La$_3$MgZn$_4$ (No. 166) / PET-OMat-S (machine-learned potential) / elastic constant C44: 18.07 GPa / Poisson's ratio (Hill average): 0.316 / longitudinal speed of sound in a polycrystal: 3.456 km/s / transverse speed of sound in a polycrystal: 1.792 km/s / elastic Debye temperature: 204.1 K
Au$_3$Na$_2$RbSb$_2$ (No. 166) / GGA-PBEsol / elastic constant C44: 21.59 GPa / highest zone-centre vibration of the computed cell: 196.8 cm⁻¹ / Poisson's ratio (Hill average): 0.268 / longitudinal speed of sound in a polycrystal: 2.530 km/s / transverse speed of sound in a polycrystal: 1.424 km/s / elastic Debye temperature: 158.7 K